First-principles data

At the LDA level, HfCl4 in P2/c shows a theoretical smallest direct gap of 3.656 eV.
According to PBEsol, CdHgTe2 in Pmc21 (+2.4% uniaxial strain along [100]) has a theoretical bandgap of 0.00 eV.
According to LDA, rhombohedral lutetium oxyfluoride in R-3m has a mean atomic volume of 11.8 Å³ per atom.
According to PBE+U, monoclinic La2IrFeO6 in P21/c has a largest local spin magnetic moment μ_spin of 4.200 μ_B.
According to PBE, tetragonal BaRu2Sb2S in P4/mmm has a net magnetization of 0.23 Bohr magnetons per atom.
According to r2SCAN, tetragonal Na2MnCoAs2 in P-4m2 (+1.6% isotropic strain within the (110) plane) has a DOS near E_F (about ±0.2 eV) of 0.518 states/eV per atom, a spin polarisation near the Fermi level of 5.69 % and a largest local spin magnetic moment μ_spin of 3.385 μ_B.
According to LAK, MgAl2PbO6 in P4/mmm (at 1.5 GPa) has a DOS near E_F (about ±0.2 eV) of 0.634 states/eV per atom.
According to PBE, In2NiSn in Fm-3m has a mean atomic volume of 22.1 Å³ per atom.